(0001)-oriented Ru surface carrying 25% of a monolayer of O in hcp hollows with 2×2 ordering, reaction RuCp2 → Ru(C5H5)* + C5H5* (dissociative adsorption), 1.01 nm² cell
functional: rev-vdW-DF2//r2SCAN+rVV10
remark: not checked against measurements
adsorption energy before reaction (negative if bound): -0.87 eV
reaction energy (from the separated reactants to the product): -0.71 eV
reaction energy (from the separated reactants to the product, at the best site found): -1.95 eV

4H-SiC, cobalt substituting for silicon (CoSi), 4H polytype, charge -1, spin 2, on the hexagonal site of Si, about Cs symmetry, nucleus: C with 4 Si at 1.88 to 1.89 Å, 4.75 Å from the atom with the most spin, mean of 3 alike
functional: DD-PBE0 on HSE06 geometries
remark: the ground state is unsure
isotropic ¹³C hyperfine coupling a: 3.07 MHz
axial ¹³C hyperfine coupling b (A∥ = a + 2b): 0.62 MHz
net spin on the atom (in its Voronoi cell): 0.019 electrons

Si₀.₅Ge₀.₅(100)-(2×1) with one Cl per dimer atom, etch step Cl(g) → Cl (on its neighbour Si), with the surface's Ge-Si parted (the first reaction of Cl• near the Ge-Si dimer bond of (*Si)2(*SiCl)GeCl), at a site where one Si atom starts bonded to Cl at 2.04, Ge at 2.38, Ge at 2.39, Ge at 2.46 Å, 1.22 nm² cell
functional: rev-vdW-DF2//r2SCAN+rVV10
remark: not checked against measurements; a structure isn't fully relaxed; its electronic state is in doubt; one random arrangement of the alloy; without the halogen atom's spin-orbit coupling
reaction energy (from the separated reactants to the product): -1.86 eV

LuMo₆Se₈ Chevrel phase, r2SCAN structure
functional: LAK
product ρλ of resistivity and mean free path (constant mean free path, along a): 111 ×10⁻¹⁶ Ω m²
product ρλ of resistivity and mean free path (constant mean free path, along c): 25.3 ×10⁻¹⁶ Ω m²
product ρλ of resistivity and mean free path (constant mean free path, from the conductivity's mean over directions): 52.2 ×10⁻¹⁶ Ω m²

monoclinic HfO₂ in P2₁/c, hydrogen-hydrogen pair (Hᵢ–Hᵢ), net spin 1 μB at charge -1 and 0 μB at charge -2, in a metastable form at charge -1
functional: DD-r2SCAN
remark: one charge is never the lowest (negative U); it has rearranged away from the named sites; the pair isn't bound at some charges; the carrier changes its orbital on the way; such barriers missed their lab check, and real ones can be far lower
classical capture barrier from the configuration-coordinate curves (electron capture at charge -1): 0.27 eV
Marcus capture barrier (electron capture at charge -1): 0.25 eV

Zr3Ga5 in Cmcm, r2SCAN structure, axes b < a < c
functional: PBEsol
ballistic conductance per area (across the (001) plane): 0.343 ×10¹⁵ S/m²
ballistic conductance per area (across the (100) plane): 0.309 ×10¹⁵ S/m²
ballistic conductance per area (across the (010) plane): 0.308 ×10¹⁵ S/m²
ballistic conductance per area (across the (110) plane): 0.309 ×10¹⁵ S/m²
ballistic conductance per area (across the (101) plane): 0.327 ×10¹⁵ S/m²
ballistic conductance per area (across the (011) plane): 0.328 ×10¹⁵ S/m²

SiMe3(OH) adsorbed on α-quartz SiO2(0001) with 9.7 geminal silanols per nm², coverage 0.70 per nm², intact
functional: r2SCAN+rVV10
deformation energy of the surface: 0.30 eV
deformation energy of the adsorbate: 0.03 eV
interaction energy of the deformed adsorbate and surface: -1.09 eV
nonlocal dispersion term of the adsorption energy: -0.22 eV

InGaZnO4 in P2/m, Zn on Ga's site next to Zn on Ga's site, with its cations ordered, in its lowest form at each charge
functional: HSEsol
remark: its two charges lie on unlike sites or axes; not checked against measurements
transition level above valence band (0/-1): 0.66 eV
pressure coefficient of the transition level's height above the valence band (0/-1): -6 meV/GPa
pressure coefficient of the transition level's depth below the conduction band (0/-1): 29 meV/GPa

gas-phase reaction WF5(SH) → WF5 + SH
functional: ωB97M(2)//PBE0-D3(BJ)
remark: not checked against measurements
bond dissociation enthalpy at 298 K: 236.0 kJ/mol

gaseous Sc(NH2), name: amidoscandium
functional: ωB97X-D3(BJ)
harmonic wavenumber (mode 1 of 6 in ascending order): 374 cm-1
harmonic wavenumber (mode 2 of 6 in ascending order): 448 cm-1
harmonic wavenumber (mode 3 of 6 in ascending order): 653 cm-1
harmonic wavenumber (mode 4 of 6 in ascending order): 1526 cm-1
harmonic wavenumber (mode 5 of 6 in ascending order): 3546 cm-1
harmonic wavenumber (mode 6 of 6 in ascending order): 3638 cm-1

interstitial H in amorphous Ga-Zn oxide (Ga:Zn = 5:1), 174-atom sample no. 5, Fermi level at the conduction band minimum, against ½H2
functional: HSE06
remark: a learned potential made the glass; the activation energy is too high, to judge by measurements
lowest formation energy plus long-range migration barrier (charge +1): 0.99 eV

gas-phase dissociative ionization e⁻ + MgH(tBu) → Mg(tBu) + H⁺ + 2 e⁻
functional: r2SCAN-D4//ωB97X-D3(BJ)
remark: not checked against measurements
thermochemical threshold energy at 0 K: 16.31 eV

amorphous indium gallium oxide with an atomic In:Ga ratio of 1:5, O atom (of a hydroxyl; neighbours Ga at 1.94 Å (which has 5 O), In at 2.18 Å (5 O); H at 0.965 Å; 0.96 Å from the defect) at interstitial H (charge -1; as a hydroxyl; nearest metals Ga at 2.4 Å, Ga at 2.7 Å, In at 2.7 Å, Ga at 2.9 Å and Ga at 3.6 Å)
functional: r2SCAN ΔSCF
remark: a learned potential made the glass; metals trap two of the electrons, and in HSE06 such forms are almost never as stable as charge +1; includes a lasting rearrangement of the glass; without the cell's charged background, about 0.2 eV higher per unit of positive charge
core-level O 1s binding-energy shift (relative to its element's mean in the defect-free film): 0.80 eV

amorphous Si₃N₄, surface groups: 4.3 NH₂/nm² + 4.3 NH/nm², (cyclopentadienyl)trimethoxohafnium adsorbed, 1.16 nm² cell
functional: r2SCAN+rVV10
remark: not checked against measurements; one patch of a glass that a learned potential made; the slab has a lower form
molecular adsorption energy (negative if bound): -1.32 eV

one H₂O molecule on free-standing nanoporous monolayer h-BN (one six-atom ring removed, 6 rim atoms each terminated by one H), at the transition state for passing through
functional: r2SCAN+rVV10
harmonic wavenumber of the guest with the sheet held still (highest mode): 3870 cm-1
harmonic wavenumber of the guest with the sheet held still (2nd highest mode): 3760 cm-1
harmonic wavenumber of the guest with the sheet held still (3rd highest mode): 1609 cm-1
harmonic wavenumber of the guest with the sheet held still (4th highest mode): 366 cm-1
harmonic wavenumber of the guest with the sheet held still (5th highest mode): 346 cm-1
harmonic wavenumber of the guest with the sheet held still (6th highest mode): 302 cm-1

gaseous SnH2(NHMe2)
functional: PBE0-D3(BJ)
Sn-H distance (centre to ligand): 1.783 Å
Sn-N distance (centre to ligand): 2.358 Å
intrinsic atomic orbital charge on the central Sn: 0.13 e
Bader charge on the central Sn: 0.79 e

hydrogen-covered Si(001)-(2×1) surface, apart from the reaction site, with one arsenic atom in the nearest equivalent top-layer site that has no bond to the reaction site, reaction Cl* + H* → HCl(g) (recombinative desorption) at neighbouring atoms of two dimers in one row (Si-Cl and Si-H), no H on As, 2.36 nm² cell
functional: transition-state theory on rev-vdW-DF2//r2SCAN+rVV10
remark: r2SCAN+rVV10 missed its lab check on barriers; the products lie above the transition state
log10 of the rate constant of crossing the barrier in s⁻¹ (400 °C): -6.3
log10 of the rate constant of crossing the barrier in s⁻¹ (600 °C): -1.6
log10 of the rate constant of crossing the barrier in s⁻¹ (800 °C): 1.3
log10 of the rate constant of crossing the barrier in s⁻¹ (1000 °C): 3.3

interstitial O₂ in an amorphous In–Ga–Zn oxide with atomic ratio In:Ga:Zn = 3:1:2, at a site beside a void where it rests at charge 0 as a triplet O2 molecule, with O bonded to In at 2.59 Å, and O bonded to no metal, Fermi level at the conduction band minimum, against O2 gas
functional: HSE06
remark: a learned potential made the glass; not checked against measurements, and a related check on crystals missed; without dispersion; one site in one model
formation energy (charge 0): 1.22 eV
formation energy (charge -1): 0.78 eV
formation energy (charge -2): 0.65 eV

Nb on Mo's site in free-standing monolayer 2H-MoSe2
functional: dielectric-dependent range-separated hybrid r2SCAN
remark: depends on the cell's size; a charge is only barely stable; such values missed their lab check
transition level above valence band (+1/0): 0.07 eV
transition level below conduction band (+1/0): 2.37 eV
transition level relative to the vacuum level (+1/0): -5.92 eV

Ca₂Pd₃Ge in R3̄m, (0001) top surface, current in that plane and perpendicular to [11-20], single crystal with fully diffuse surfaces
functional: r2SCAN + a Boltzmann size-effect model
remark: not checked against measurements; its bulk resistivity comes from a calculation that missed its lab check
square-wire resistivity at 295 K (5 nm wide): 74.6 μΩ cm
square-wire resistivity at 295 K (10 nm wide): 45.8 μΩ cm
square-wire resistivity at 295 K (20 nm wide): 31.1 μΩ cm

H/Si(001)-(2×1) (fully covered apart from the reacting sites), band of the symmetric Ge-H stretch of GeH3 bonded to Ge (2 modes per cell) at the reacting site after the step Ge2H6(g) → GeH3* + GeH3* (at neighbouring atoms of two dimers in one row (bare Ge and bare Ge)), 2.4 nm² cell
functional: rev-vdW-DF2
remark: the product may have lower forms
harmonic wavenumber (intensity-weighted mean): 2036 cm-1

amorphous 5:1:6 indium-gallium-zinc oxide, O atom (neighbours Zn at 2.00 Å (which has 3 O), In at 2.09 Å (5 O), Zn at 2.17 Å (5 O), Zn at 2.19 Å (4 O); 2.9 Å from the defect) at an O vacancy (charge 0; the missing O was bonded to 2 In and 2 Zn; nearest metals In at 1.6 Å, Zn at 1.8 Å, Zn at 2.1 Å, In at 2.3 Å and Ga at 3.7 Å)
functional: HSE06 ΔSCF on r2SCAN geometries
remark: not checked against measurements; a learned potential made the glass
core-level O 1s binding-energy shift (relative to its element's mean in the defect-free film): -0.33 eV

CF₂/wz-ZnO(101̄0), hydroxylated (terminal OH: 3.0 nm⁻², bridging OH: 3.0 nm⁻², H₂O: 3.0 nm⁻²), coverage 0.75 per nm², intact
functional: r2SCAN+rVV10
remark: not checked against measurements; at best metastable, as a reacted form is lower in r2SCAN+rVV10; a bond of the surface opens
adsorption energy (negative if bound): -1.98 eV

pristine (100) surface of TiN, tricarbonyl(trimethylenemethane)ruthenium adsorbed on a full inhibitor layer of hexafluoroacetylacetone (enol) (bound by Hhfac → C5HO2F6* + ½ H2; 2.8 per nm²), 1.78 nm² cell, gas at 10 Pa
functional: transition-state theory on rev-vdW-DF2//r2SCAN+rVV10
remark: not checked against measurements; its electronic state is in doubt; with estimated vibrations
log10 of the equilibrium fractional coverage by the intact molecule, ignoring reactions (250 °C): -11.1

hydroxylated monoclinic ZrO2(-111), with 4.5 bridging OH per nm², surface O atom (bonded to Zr, and to Hf of the adsorbate; accepting an H bond from O; 0.4 Å above the adsorbate-free surface's top heavy atom) beside the adsorbed product of the step O-H* + Hf(NEtMe)4 → O-Hf(NEtMe)3* + HNEtMe, coverage 0.75 per nm²
functional: r2SCAN+rVV10
remark: the product may have lower forms
bond length O-Zr: 2.07 Å
bond length O-Hf (to the adsorbate): 1.90 Å
hydrogen-bond length from H to its acceptor (accepted from O): 2.07 Å

the gas-phase dissociative ionization e⁻ + AlHFCl → AlFCl + H⁺ + 2 e⁻
functional: B2GP-PLYP-D3(BJ)//ωB97X-D3(BJ)
remark: not checked against measurements
thermochemical threshold energy at 0 K: 17.09 eV

model of the native oxide film on cobalt, wurtzite CoO(0001) with bridging OH at a surface density of 5.7 nm⁻², HfCl4 adsorbed on a full inhibitor layer of acetylacetone (enol) (bound by Hacac + OH* → C5H7O2* + H2O; 2.8 per nm²), 1.40 nm² cell, gas at 10 Pa
functional: transition-state theory on r2SCAN+rVV10
remark: not checked against measurements; with estimated vibrations
log10 of the equilibrium fractional coverage by the intact molecule, ignoring reactions (250 °C): 0.0

Ga vacancy near the interface of Al2O3 on GaN(0001), 4.2 Å into the GaN from interface 2, the N face, (000-1), of GaN against Al2O3, at a site bonded to 4 N
functional: HSE06
remark: one site in one model; this method missed its lab check
effective correlation energy U (charge -1): 0.37 eV
effective correlation energy U (charge -2): 0.39 eV

loss of H⁺ from [Mo(OH)₂(H₂O)₄]⁺ to give [Mo(OH)₃(H₂O)₃] in water
functional: LC-ωPBE-D3(BJ)/SMD//B3LYP-D4 with no outer waters and a literature proton hydration energy
remark: the same calculation in ωB97M-V/SMD missed its lab check; the method's mean absolute error on like measurements is 4.1 log units
pKa at 25 °C: 10.4

In₂O₃ (amorphous), O atom (bonded to 4 In at 2.14 to 2.24 Å), defect-free, quenched sample 3
functional: r2SCAN with semicore states
remark: such values missed their lab check; a learned potential made the glass
quadrupole coupling C_Q of ¹⁷O: -1.67 MHz

RbTe₆ in C2/c, r2SCAN structure, axes b < a < c
functional: HSE06
remark: without dispersion, so weakly bound layers or chains may lie too far apart
mean Fermi velocity: 14.9 ×10⁵ m/s

gaseous AlOBr⁺, doublet, cation of: bromooxoaluminium
functional: ωB97X-D3(BJ)
Hirshfeld charge on the Al atom: 1.03 e
Hirshfeld charge on the O atom: -0.14 e
Hirshfeld charge on the Br atom: 0.11 e
Hirshfeld spin population on the Al atom: 0.07
Hirshfeld spin population on the O atom: 0.93
Hirshfeld spin population on the Br atom: 0.00